Compound, Symmetry, Case, Functional, Result
SnSeS, Imma, -, DFT-PBE, mean atomic volume 26.3 Å3/atom
SnPtS2Se2, C2/m, -, r²SCAN+rVV10+SOC, calculated band-gap energy 0.46 eV
InGa2Al3P6, Cm, -, DFT-PBE, mean atomic volume 22.0 Å3/atom
Pt3Ni5Si8, Pm, "Au_Ni (site 5 of 5), 1 out of 10", DFT (LDA), N(E) within ~0.4 eV of E_F 0.318 states/eV per atom